Crystal; Space group; Method; Remark; Mean distance from the Ag site to its 10 nearest neighbours [Å]
Ag4Ge; No. 125; DFT-r2SCAN; doubtful: two programs disagree under PBEsol; 2.913